compound	space group	case	method	result
ordered Ta0.5Nb0.5N	P3m1	-	PET-OMat-S (machine-learned potential)	lowest optical-branch frequency at the BZ center (negative for an imaginary mode) -46.21 cm^-1
ordered SnS0.5Se0.5	Pmn2_1	at 2 GPa	LDA	lowest optical-branch frequency at the BZ center (negative for an imaginary mode) 39.18 cm^-1
Zn2Al2O5	P63/mmc	-	SevenNet-0 (machine-learned potential)	lowest optical-branch frequency at the BZ center (negative for an imaginary mode) 40.32 cm^-1
HfZrTi2Si8	C222	-	PET-OMat-S (machine-learned potential)	lowest optical-branch frequency at the BZ center (negative for an imaginary mode) 97.49 cm^-1
CSi3O8	C2/m	-	r²SCAN	lowest optical-branch frequency at the BZ center (negative for an imaginary mode) -460.4 cm^-1; ⟨ε∞⟩ 3.945; n_avg (long-wavelength limit, mean over directions) 1.986
PbSiGe2	P-4m2	-	LDA	lowest optical-branch frequency at the BZ center (negative for an imaginary mode) 60.47 cm^-1
ordered Sn0.125Si0.875	Pmm2	keeping the GeSi7 lattice	PBE	lowest optical-branch frequency at the BZ center (negative for an imaginary mode) 66.18 cm^-1
anatase TiO2	I4_1/amd	(001) in-plane biaxial strain of +1%	PET-MAD-S 1.6 (machine-learned potential)	lowest optical-branch frequency at the BZ center (negative for an imaginary mode) 97.10 cm^-1
Ba2SnNbO6	P4/mmm	-	SevenNet-l3i5 (machine-learned potential)	lowest optical-branch frequency at the BZ center (negative for an imaginary mode) 76.66 cm^-1
Li2S	Fm-3m	-	PBEsol+D3(BJ)	lowest optical-branch frequency at the BZ center (negative for an imaginary mode) 372.0 cm^-1
LiLaTi2O6	P4/mmm	-	MACE-MPA-0 (machine-learned potential)	lowest optical-branch frequency at the BZ center (negative for an imaginary mode) -231.1 cm^-1
CuAu-ordered GaAlAs2	P-4m2	-	PBE+D3(BJ)	lowest optical-branch frequency at the BZ center (negative for an imaginary mode) 80.73 cm^-1